compound	space group	system	method	remark	result
Mn(SO₄)F	C2/c, #15	-	r²SCAN+U	not an altermagnet	maximum spin polarization of the current over all directions 0.00 %; largest altermagnetic splitting between spin-up and spin-down bands 0.00 eV; average AM spin splitting 0.000 eV
Cu₂Ni₃S₄	P2₁/c, #14	spin-unpolarized	r²SCAN+rVV10	-	ΔEf -0.34 eV atom⁻¹
CuPdO₂	Pmna, #53	-	r²SCAN+U	-	magnetic moment 0.00 μ_B/atom
FeReF₇	C2/m, #12	-	r²SCAN+U+rVV10	-	largest local moment 4.05 μB; μ_0M_s 0.00 T; ferromagnetic stabilization energy relative to the lowest competing magnetic order -105 meV per magnetic atom